| formula | symmetry | system | functional | remark | result |
|---|---|---|---|---|---|
| Se | C2, no. 5 | Bi at a substitutional site (site 1 of 2), +2% equibiaxial strain parallel to (11-20), Bi doping level 16.7% | PBEsol | - | theoretical electronic gap between occupied and empty levels 0.000 eV |
| ordered Ge0.5Si2.5N4 | I-4, no. 82 | C atom occupying a N lattice site (next to 1 Ge and 2 Si), sublattice concentration 1/16 | PBE0@PBE | - | theoretical electronic gap between occupied and empty levels 2.985 eV; M_tot per cell 1 Bohr magnetons; largest local magnetic moment (spin contribution) 0.229 Bohr magnetons |
| Cd2MnS3 | P3m1, no. 156 | In atom occupying a Cd lattice site (site 2 of 2), dopant: In, 12.5% | PBE | not the ground state; doubtful: the moment doesn't fit the electron count, so bands are partly filled on this k-mesh | theoretical electronic gap between occupied and empty levels 0.000 eV |
| LaSO | Cmce, no. 64 | N atom occupying a S lattice site, dopant: N, 25% | HSE06 | - | theoretical electronic gap between occupied and empty levels 0.814 eV; largest local magnetic moment (spin contribution) 0.424 Bohr magnetons |
| Rb2NiF6 | Fm-3m | O substituting for F, 16.7% O | HSE03 | - | theoretical electronic gap between occupied and empty levels 0.573 eV; M_tot per cell 1 Bohr magnetons; largest local magnetic moment (spin contribution) 0.830 Bohr magnetons |
| ordered Ge0.375Si0.625 | Cm, no. 8 | neutral Ge vacancy (site 3 of 3), 32-atom host supercell | r2SCAN | - | theoretical electronic gap between occupied and empty levels 0.000 eV |
| BiSb3Se2Te4 | R3m | Sn substituting for Sb (site 1 of 3), 11.1% Sn | PBE+D3(BJ) | doubtful: the moment doesn't fit the electron count, so bands are partly filled on this k-mesh | theoretical electronic gap between occupied and empty levels 0.000 eV |
| ordered Ge0.75Si0.25 | P-1, no. 2 | neutral Ge vacancy (next to 3 Ge and 1 Si), 32-atom host supercell | rev-vdW-DF2 | - | theoretical electronic gap between occupied and empty levels 0.000 eV |
| HfGeTe4 | Cmc21, no. 36 | neutral Ge self-interstitial, 36-atom host supercell | r²SCAN+rVV10 | doubtful: the moment doesn't fit the electron count, so bands are partly filled on this k-mesh | theoretical electronic gap between occupied and empty levels 0.000 eV |
| SnSi5 | P21/m, no. 11 | neutral Si vacancy (site 1 of 5), 24-atom host supercell | mBJ | - | theoretical electronic gap between occupied and empty levels 0.000 eV |
| YSi2TaO8 | I-4 | neutral O vacancy (site 1 of 2), 24-atom cell | PBE0@PBE | - | theoretical electronic gap between occupied and empty levels 3.147 eV |
| ordered Hf0.5Ti0.5Te2 | - | neutral Ti vacancy in a sheet, 36-atom host supercell | HSE06 | - | theoretical electronic gap between occupied and empty levels 0.000 eV |
| γ-InSe | R3m | Hg substituting for In (site 2 of 2), 1 in 14 | LDA | - | theoretical electronic gap between occupied and empty levels 0.000 eV |
| 2H-WSe2 | - | neutral W vacancy, (0001)-oriented, in-plane biaxial strain of +0.8%, supercell size 24 atoms | HSE06 | doubtful: the moment doesn't fit the electron count, so bands are partly filled on this k-mesh | theoretical electronic gap between occupied and empty levels 0.000 eV; M_tot per cell 1.5 Bohr magnetons; largest local magnetic moment (spin contribution) 0.143 Bohr magnetons |
| TlSe | I4/mcm | As substituting for Se, 1 in 16 | LDA | - | theoretical electronic gap between occupied and empty levels 0.000 eV |
| ordered W0.5Mo0.5SeTe | P3m1, no. 156 | neutral Mo vacancy, 24-atom host supercell | rev-vdW-DF2 | - | theoretical electronic gap between occupied and empty levels 0.000 eV |
| Bi3Sb3SeTe8 | P1, no. 1 | neutral Sb-on-Bi antisite defect (site 2 of 3), 30-atom host supercell | PBE+D3 | - | theoretical electronic gap between occupied and empty levels 0.134 eV |
| GaAl2PAs2 | P3m1, no. 156 | neutral As-on-Ga antisite defect, 24-atom host supercell | PBEsol | - | theoretical electronic gap between occupied and empty levels 0.000 eV |
| ordered MoS0.5Se1.5 | P3m1, no. 156 | neutral Mo vacancy (next to 3 S and 3 Se), 24-atom host supercell | LDA | - | theoretical electronic gap between occupied and empty levels 0.000 eV |
| In2PAs | P-4m2 | - | PBE | - | theoretical electronic gap between occupied and empty levels 0.157 eV |
| Sb2Se2Te | R3m | Bi substituting for Te, under +2% of biaxial strain in the (0001) plane, 25% Bi | PW91 | - | theoretical electronic gap between occupied and empty levels 0.000 eV |
| ordered GeSe0.75S0.25 | - | Sb atom occupying a S lattice site in a sheet, sublattice concentration 1/4 | HSE06 | doubtful: the step to a band edge, which was taken from another method's bands, may not hold here | theoretical electronic gap between occupied and empty levels 0.000 eV |
| In7As4Sb3 | P1, no. 1 | - | revPBE | - | theoretical electronic gap between occupied and empty levels 0.037 eV |
| TiSnSe4 | P3m1, no. 156 | neutral Ti self-interstitial, 24-atom host supercell | PBEsol | doubtful: the moment doesn't fit the electron count, so bands are partly filled on this k-mesh | theoretical electronic gap between occupied and empty levels 0.000 eV |
| WCrS2Se2 | P3m1, no. 156 | - | PBE+D3(BJ) | - | theoretical electronic gap between occupied and empty levels 0.059 eV |
| ordered AlTe0.25Se0.5S0.25 | P3m1, no. 156 | Bi atom occupying a Se lattice site (site 2 of 2), sublattice concentration 1/8 | PBEsol0 | - | theoretical electronic gap between occupied and empty levels 0.000 eV |
| ordered WS1.5Te0.5 | R3m, no. 160 | Ga atom occupying a W lattice site (next to 3 S and 3 Te), sublattice concentration 1/8 | PBE+D3(BJ) | - | theoretical electronic gap between occupied and empty levels 0.000 eV |
| ordered Ga0.75Al0.25P0.5Sb0.5 | Cm, no. 8 | Sn atom occupying a Sb lattice site (next to 2 Al and 2 Ga), sublattice concentration 1/8 | PBEsol+D3(BJ) | - | theoretical electronic gap between occupied and empty levels 0.000 eV |
| CuAgGa2Se4 | I-4, no. 82 | Pb atom occupying a Cu lattice site, sublattice concentration 1/4 | LDA | - | theoretical electronic gap between occupied and empty levels 0.000 eV |
| SnGa4Se7 | Pc, no. 7 | neutral Ga vacancy (site 3 of 4), 24-atom host supercell | WC | - | theoretical electronic gap between occupied and empty levels 0.000 eV |
| GaAl2N3 | P3m1, no. 156 | neutral N vacancy (next to 4 Al), 24-atom host supercell | HSE06 | - | theoretical electronic gap between occupied and empty levels 0.000 eV |
| CrTaO4 | Cmmm, no. 65 | Hf atom occupying a Ta lattice site, sublattice concentration 1/4 | PW91 | - | theoretical electronic gap between occupied and empty levels 0.000 eV |